{"formula": "cubic SnCu₇", "sg": "Fm3̄m, No. 225", "xc": "hybrid DFT (HSE06)", "density of states within about 0.2 eV of the Fermi level [states/eV per atom]": 0.211}
{"formula": "cubic AlPt₃", "sg": "Pm3̄m, No. 221", "case": "-0.8% biaxial strain in the (110) plane", "xc": "DFT (PBEsol)", "density of states within about 0.2 eV of the Fermi level [states/eV per atom]": 0.646, "mean Fermi velocity [10⁵ m/s]": 3.899, "energy relative to the unstrained cell [meV/atom]": 2.596, "mean in-plane stress, positive in tension [GPa]": -3.583}
{"formula": "GaMo₂C MAX phase", "sg": "P6₃/mmc, No. 194", "xc": "optB86b-vdW", "density of states within about 0.2 eV of the Fermi level [states/eV per atom]": 0.579}
{"formula": "monoclinic AlNi₄Ca₄", "sg": "C2/m, No. 12", "case": "-0.75% biaxial strain in the (010) plane", "xc": "hybrid DFT (HSE06)", "density of states within about 0.2 eV of the Fermi level [states/eV per atom]": 0.365, "energy relative to the unstrained cell [meV/atom]": 0.735, "mean in-plane stress, positive in tension [GPa]": -0.783}
{"formula": "rhombohedral CrCu₂Cl₆", "sg": "R3, No. 146", "xc": "r2SCAN+rVV10", "density of states within about 0.2 eV of the Fermi level [states/eV per atom]": 0.894, "spin polarisation near the Fermi level [%]": -73.31, "largest spin moment on one atom [μB]": 2.940}
{"formula": "tetragonal PbSnCa₂AsP", "sg": "P4mm, No. 99", "xc": "hybrid DFT (HSE06)", "density of states within about 0.2 eV of the Fermi level [states/eV per atom]": 0.203}
{"formula": "tetragonal BiNiPd₆", "sg": "P4/mmm, No. 123", "xc": "DFT (LDA)", "density of states within about 0.2 eV of the Fermi level [states/eV per atom]": 1.439, "spin polarisation near the Fermi level [%]": -34.17, "shear modulus (Hill average) [GPa]": 43.20, "Young's modulus (Hill average) [GPa]": 120.5, "elastic constant C11 [GPa]": 231.8, "elastic constant C12 [GPa]": 170.7}
{"formula": "rhombohedral MoCu₂Br₆", "sg": "R3̄, No. 148", "case": "on the lattice of Cu2MoCl6", "xc": "rev-vdW-DF2", "density of states within about 0.2 eV of the Fermi level [states/eV per atom]": 0.415, "spin polarisation near the Fermi level [%]": 99.69, "largest spin moment on one atom [μB]": 1.679}
{"formula": "cubic Sn₃Pu", "sg": "Pm3̄m, No. 221", "xc": "PBEsol+SOC", "remark": "not the ground state", "density of states within about 0.2 eV of the Fermi level [states/eV per atom]": 1.520, "largest spin moment on one atom [μB]": 4.683, "largest orbital moment on one atom, in size [μB]": 2.126}
{"formula": "monoclinic Al₄Cu₂Rh", "sg": "C2/m, No. 12", "xc": "hybrid DFT (HSE06)", "density of states within about 0.2 eV of the Fermi level [states/eV per atom]": 0.263}
{"formula": "tetragonal Cu₄SrP₃", "sg": "P4/mmm, No. 123", "xc": "hybrid DFT (HSE06)", "density of states within about 0.2 eV of the Fermi level [states/eV per atom]": 0.215}
{"formula": "YCuNiGe2", "sg": "I-4m2", "xc": "PBEsol+SOC", "density of states within about 0.2 eV of the Fermi level [states/eV per atom]": 0.387}
{"formula": "HfNbCoGe2", "sg": "C2/m", "case": "+2% biaxial strain in the (001) plane", "xc": "OFR2", "density of states within about 0.2 eV of the Fermi level [states/eV per atom]": 0.571}
{"formula": "tetragonal V₅Te₄", "sg": "I4/m, No. 87", "xc": "GAM", "density of states within about 0.2 eV of the Fermi level [states/eV per atom]": 0.726, "spin polarisation near the Fermi level [%]": -6.50, "largest spin moment on one atom [μB]": 0.125}
{"formula": "tetragonal Ce₂AsCl₂I", "sg": "P4mm, No. 99", "case": "+2% uniaxial strain along [001]", "xc": "optB86b-vdW", "density of states within about 0.2 eV of the Fermi level [states/eV per atom]": 2.422, "spin polarisation near the Fermi level [%]": 96.15, "largest spin moment on one atom [μB]": 1.013}
{"formula": "SrCuGa", "sg": "P63/mmc", "xc": "DFT (r2SCAN)", "density of states within about 0.2 eV of the Fermi level [states/eV per atom]": 0.789}
{"formula": "monoclinic Ta₂Ru₂C₃", "sg": "C2/m, No. 12", "xc": "BLYP", "density of states within about 0.2 eV of the Fermi level [states/eV per atom]": 0.364}
{"formula": "monoclinic Cu₂Ni", "sg": "C2/m, No. 12", "case": "at 16 GPa", "xc": "DFT (PBEsol)", "density of states within about 0.2 eV of the Fermi level [states/eV per atom]": 0.651}
{"formula": "rhombohedral Al₃NiNb₂", "sg": "R3̄m, No. 166", "xc": "TM", "density of states within about 0.2 eV of the Fermi level [states/eV per atom]": 0.586}
{"formula": "WMn4Al", "sg": "F-43m", "xc": "DFT (r2SCAN)", "density of states within about 0.2 eV of the Fermi level [states/eV per atom]": 0.696, "spin polarisation near the Fermi level [%]": 60.88}
{"formula": "tetragonal Al₄NiRh₃", "sg": "P4/mmm, No. 123", "xc": "HISS+SOC", "density of states within about 0.2 eV of the Fermi level [states/eV per atom]": 0.187}
{"formula": "tetragonal AlCuZr₂", "sg": "P4/mmm, No. 123", "xc": "DFT (LDA)", "density of states within about 0.2 eV of the Fermi level [states/eV per atom]": 0.527, "mean Fermi velocity [10⁵ m/s]": 3.914}
{"formula": "tetragonal Ru₃MnLa₂As₄", "sg": "P4̄m2, No. 115", "case": "on the lattice of La2MnCo3As4", "xc": "DFT (r2SCAN)", "density of states within about 0.2 eV of the Fermi level [states/eV per atom]": 0.635, "spin polarisation near the Fermi level [%]": -0.25, "largest spin moment on one atom [μB]": 3.557}
{"formula": "tetragonal Ti₂LaBaO₆", "sg": "P4/mmm, No. 123", "case": "at 15 GPa", "xc": "DFT (PBEsol)", "density of states within about 0.2 eV of the Fermi level [states/eV per atom]": 0.236}
{"formula": "tetragonal CdAg₄La₅", "sg": "P4/mmm, No. 123", "case": "-1% biaxial strain in the (001) plane", "xc": "v2-sregTM", "density of states within about 0.2 eV of the Fermi level [states/eV per atom]": 1.196}
{"formula": "tetragonal Rh₂CoFe₅", "sg": "I4/mmm, No. 139", "case": "-2.25% biaxial strain in the (001) plane", "xc": "DFT (PBEsol)", "density of states within about 0.2 eV of the Fermi level [states/eV per atom]": 0.749, "spin polarisation near the Fermi level [%]": -48.37, "largest spin moment on one atom [μB]": 2.847, "energy relative to the unstrained cell [meV/atom]": 11.10, "mean in-plane stress, positive in tension [GPa]": -5.905}
{"formula": "orthorhombic In₅Sc₃", "sg": "Cmmm, No. 65", "xc": "DFT (LDA)", "density of states within about 0.2 eV of the Fermi level [states/eV per atom]": 0.604}
{"formula": "CdMn3Se2Te2", "sg": "R3m", "xc": "DFT (PBEsol)", "remark": "not the ground state", "density of states within about 0.2 eV of the Fermi level [states/eV per atom]": 0.381, "spin polarisation near the Fermi level [%]": -64.68, "largest spin moment on one atom [μB]": 4.359}
{"formula": "Hf5In3", "sg": "Cmmm", "xc": "DFT (r2SCAN)", "density of states within about 0.2 eV of the Fermi level [states/eV per atom]": 0.667, "shear modulus (Hill average) [GPa]": 54.19, "Young's modulus (Hill average) [GPa]": 138.7, "Poisson's ratio (Hill average)": 0.280, "longitudinal speed of sound in a polycrystal [km/s]": 3.863, "transverse speed of sound in a polycrystal [km/s]": 2.136}
{"formula": "tetragonal ZnSc₂GdN", "sg": "P4/mmm, No. 123", "case": "at 7.5 GPa", "xc": "hybrid DFT (HSE06)", "density of states within about 0.2 eV of the Fermi level [states/eV per atom]": 0.435, "spin polarisation near the Fermi level [%]": -30.51, "largest spin moment on one atom [μB]": 7.023}
{"formula": "cubic AlRhIrMg", "sg": "F4̄3m, No. 216", "case": "+1% biaxial strain in the (001) plane", "xc": "DFT (PBEsol)", "density of states within about 0.2 eV of the Fermi level [states/eV per atom]": 0.267, "mean Fermi velocity [10⁵ m/s]": 9.224, "energy relative to the unstrained cell [meV/atom]": 2.836, "mean in-plane stress, positive in tension [GPa]": 3.372}
{"formula": "rhombohedral GeSn₈C", "sg": "R3m, No. 160", "case": "at 1 GPa", "xc": "DFT (r2SCAN)", "density of states within about 0.2 eV of the Fermi level [states/eV per atom]": 0.203}